Within PBEsol, Mn substituting for Ge in stannite Cu2ZnGeSe4 (I-42m) (1 in 4) is found to have a total magnetic moment per cell of 3.005 μ_B and a maximum local spin moment of 3.410 μ_B. A neutral Co-on-Mn antisite (CoMn) (next to 4 Mn and 4 Sb) in inverse Heusler Mn₂CoSb (32-site supercell) was studied in LDA (remark: doubtful), where its total magnetic moment per cell equals 34.01 μ_B.